wurtzite zinc oxide, Ag_Zn-S_O associate, charge 0, nearly C3v symmetry, atom: the defect's S, with 3 Zn and 1 Ag as neighbours
functional: DFT-r2SCAN
on-site force constant along the stiffest axis (all other atoms fixed): 12.7 eV/Å²
on-site force constant along the intermediate principal axis (all other atoms fixed): 11.8 eV/Å²
smallest eigenvalue of the on-site force-constant matrix with all other atoms held fixed: 11.7 eV/Å²

BN (F-43m), C on B's site next to O on N's site, charge -1, Cs symmetry, atom: the defect's C, with 2 N and 1 B as neighbours
functional: DFT-r2SCAN
on-site force constant along the stiffest axis (all other atoms fixed): 49.7 eV/Å²
on-site force constant along the intermediate principal axis (all other atoms fixed): 46.4 eV/Å²
smallest eigenvalue of the on-site force-constant matrix with all other atoms held fixed: 19.1 eV/Å²